With r²SCAN, we obtain for P diffusing along the Σ7 (321) grain boundary with symmetric tilt about [1̄11] in face-centred cubic Rh (remark: this method missed its lab check) a solute segregation energy from the preferred site in bulk rhodium (negative for binding) of -1.68 eV.